{"formula": "Mg2GeS4", "sg": "Fd-3m", "xc": "rSCAN", "volume [A^3/atom]": 19.4}
{"formula": "monoclinic GaB3P4", "sg": "#8", "xc": "r²SCAN", "volume [A^3/atom]": 13.6}